TbInF4 in Pmc21 | r2SCAN meta-GGA | formation energy from the elements -3.51 eV per atom